Calculated properties

Ru2 Si1 in C2/m by r2SCAN → shortest Ru–Si bond length 2.40 Å
Ga1 Mg1 O4 Rh1 in P4_122 by r2SCAN → shortest Mg–O bond length 1.98 Å, shortest Ga–O bond length 1.99 Å, shortest Rh–O bond length 2.05 Å
Eu2NI in R-3m by r2SCAN+rVV10 → shortest Eu–N bond length 2.57 Å, shortest Eu–I bond length 3.34 Å
Mg2 Mn1 N4 V1 in Pmn2_1 by r2SCAN → shortest V–N bond length 1.78 Å, shortest Mn–N bond length 1.92 Å, shortest Mg–N bond length 2.05 Å